DFT results

* orthorhombic lead zirconate, lead-site magnesium, at the 4g position with 4 O nearest neighbors at 2.50 Å on average: HSE06 highest stable charge q 2 e, lowest thermodynamically stable charge state -2 e